TiSi2(131) surface step SiH2OCH(CH3)2(ad) → SiHOCH(CH3)2(ad) + H(ad) (Strukturbericht C54, Si/Ti-terminated, cell edges a < b < c) | harmonic transition-state theory on optB88-vdW//rev-vdW-DF2 (remark: the same calculation in rev-vdW-DF2 missed its lab check on barriers) | log10 k_fwd (s⁻¹) at 200 °C 6.3 | log10 k_fwd (s⁻¹) at 300 °C 7.6 | log10 k_fwd (s⁻¹) at 400 °C 8.5 | log10 of the reverse reaction rate per site in s⁻¹ at unit coverages and 300 °C 7.9
amorphous Ga-Zn oxide (Ga:Zn = 5:1), O atom (neighbours Ga at 1.91 Å (which has 5 O), Zn at 1.92 Å (5 O), Ga at 2.07 Å (5 O), Zn at 2.13 Å (5 O); 3.68 Å from the defect) at an O vacancy (charge 0; the missing O was bonded to 3 Ga; nearest metals Ga at 1.6 Å, Ga at 1.7 Å, Ga at 2.1 Å, Zn at 2.8 Å and Ga at 3.0 Å) | LAK ΔSCF on r²SCAN geometries (remark: not checked against measurements; a learned potential made the glass) | core-electron binding energy shift ΔCEBE of O 1s from the O mean in the defect-free film -1.23 eV
Hf2Si2O5N2 with an amorphous structure, one H2 molecule, at one cell's bottleneck, in a ring of 3 Hf, 2 Si, 2 N and 3 O atoms, centred 1.61 Å from the nearest atom of the undisturbed glass, closest contact H to O 1.75 Å | r²SCAN+rVV10 (remark: not checked against measurements; a learned potential made the glass) | activation energy of permeability (peak of the lowest-barrier path across the glass, gas-phase reference) 1.01 eV | Ea for diffusion (highest transition state on the easiest route through the glass vs. the most stable site) 1.13 eV | zero-point contribution to the permeation barrier 0.15 eV
3C-SiC (space group F-43m), B on C's site next to B on Si's site, 3C polytype, charge +1, spin 1/2, about Cs symmetry | r²SCAN on HSE06 geometries (remark: probably depends on the cell's size) | total boron spin population 0.22 electrons | total carbon spin population 0.65 electrons | total silicon spin population 0.13 electrons
the aqueous equilibrium [Ba(C3H3O4)(H2O)8]⁺ ⇌ [Ba(C3H2O4)(H2O)6] + 2 H2O + H⁺, ligand, in any protonation state: malonate | r²SCAN-D4/SMD//B3LYP-D4 with 12 explicit outer waters (remark: the same calculation in ωB97M-V/SMD missed its lab check; the method's mean absolute error on like measurements is 2.6 log units) | pK_a at 25 °C 4.8
an N vacancy with added 2 H near the interface of Si3N4 on Si(001), 2.1 Å into the amorphous Si3N4 from interface 1 | HSE (remark: one site in one model; this method missed its lab check) | isotropic hyperfine coupling constant A_iso of the 29Si nucleus with the most spin density, charge state 0 -953.6 MHz
O vacancy near the interface between amorphous SiO2 and monolayer MoS2, SiO2 on top, 4.5 Å into the amorphous SiO2 from interface 1, total charge +1, reaction: Si-H-Si → Si-Si + H on a nearby anion | HSE06+D3(BJ) + transition-state theory with a kT/h prefactor (remark: one path at one site in one model; not checked against measurements) | log10(kf/s⁻¹) with zero-point energy correction at 125 °C -12.0 | log10(kf/s⁻¹) with zero-point energy correction at 400 °C -1.6
amorphous In-Zn mixed oxide with a molar In-to-Zn ratio of 2:1, Zn atom (neighbours O at 1.94, 1.95, 1.99 and 2.00 Å; nearest metal Zn at 2.78 Å; 6.76 Å from the defect) at an O vacancy holding one H (charge 0; as H on metal; the missing O was bonded to 2 In and 2 Zn; nearest metals Zn at 1.8 Å, Zn at 2.1 Å, In at 2.5 Å, In at 2.8 Å and In at 3.1 Å) | r²SCAN (remark: a learned potential made the glass; it may ionize in a larger cell; this form is never the stable one in HSE06) | local s spin magnetization inside the PAW sphere 0.005 electrons | atomic p spin population (PAW sphere) 0.005 electrons | nd↑ − nd↓ in the atom's PAW sphere 0.003 electrons